DFT results

transition-state theory on rev-vdW-DF2//r2SCAN+rVV10 gives the reaction SiH2Cl* → SiHCl* + H* (decomposition of an adsorbed fragment; the group's H moves to a surface Si atom that is three or more bonds from its site, and its Si atom bonds to a surface Si atom that is two bonds from its site) at the two atoms of one dimer (Si-SiH2Cl and Si-Cl) on otherwise clean Si(001)-(2×1) with one subsurface Ge atom directly below the reaction site (2.36 nm² surface cell) (remark: r2SCAN+rVV10 missed its lab check on barriers; a bare dimer is flat rather than buckled in some state; a lower path may exist; a spin crossing wasn't calculated; its electronic state is in doubt) a log10 of the rate constant of crossing the barrier in s⁻¹ (400 °C) of 5.5, a log10 of the rate constant of crossing the barrier in s⁻¹ (600 °C) of 7.2, a log10 of the rate constant of crossing the barrier in s⁻¹ (800 °C) of 8.2 and a log10 of the rate constant of crossing the barrier in s⁻¹ (1000 °C) of 9.0.